Calculated properties

| crystal | system | functional | remark | lower limit of the log₁₀ uptake-rate ratio, H-terminated Si(110) to SiO2, at 150 °C | lower limit of the log₁₀ uptake-rate ratio, H-terminated Si(110) to SiO2, at 250 °C | lower limit of the log₁₀ uptake-rate ratio, H-terminated Si(110) to SiO2, at 350 °C | log10 uptake-rate ratio Si(110)-H / SiO2, upper limit, at 150 °C | log10 uptake-rate ratio Si(110)-H / SiO2, upper limit, at 250 °C | log10 uptake-rate ratio Si(110)-H / SiO2, upper limit, at 350 °C |
|---|---|---|---|---|---|---|---|---|---|
| Si(110), with one H on each top Si atom versus amorphous SiO2 with 4.1 OH per nm² | initial uptake of HfCl4 with no inhibitor, precursor at 10 Pa | transition-state theory on ωB97M-V//r2SCAN+rVV10 (no better than guessing on published processes) | r2SCAN+rVV10 missed its lab check on sticking probabilities; first steps on ideal surfaces, not a film's selectivity; one patch of a glass that a learned potential made; the limits are for a further step that takes 1 s or no time; the slab has a lower form; this approach missed its lab check on selectivity | -26.3 | -22.1 | -19.1 | -17.8 | -15.2 | -13.4 |